Calculated properties

As2S2SnTe2 (space group No. 119) by PET-MAD-S 1.6 (machine-learned potential) -> ΔEf 0.12 eV per atom
SiV (space group No. 62) by PET-OMAD-S (machine-learned potential) -> ΔEf -0.51 eV per atom
InGaSb2 (space group P3m1) by SevenNet-l3i5 (machine-learned potential) -> ΔEf -0.11 eV per atom
ordered Ge0.2Si0.8 (space group No. 8) by GGA-PBE -> ΔEf 0.01 eV per atom